{"formula": "Mn1 Pd6 Ta1", "sg": "#123", "case": "at 10 gigapascals", "xc": "SevenNet-l3i5 (machine-learned potential)", "single-crystal elastic constant C44 [GPa]": 100.1, "Hill-averaged Poisson ratio": 0.331, "longitudinal acoustic velocity (polycrystalline average) [km/s]": 5.047, "aggregate shear-wave velocity VS [km/s]": 2.538, "Debye temperature (elastic) [K]": 345.7}